Simulation summary

interstitial H in amorphous InGaZnO4 of low density (5.24 g/cm³), 168-atom sample no. 6 | r²SCAN + transition-state theory (remark: a learned potential made the glass; the activation energy is too high, to judge by measurements) | log₁₀ D_eff (cm² s⁻¹) at 100 °C, accounting for trapping in charge state -1, with the Fermi level at the conduction-band minimum: -20.9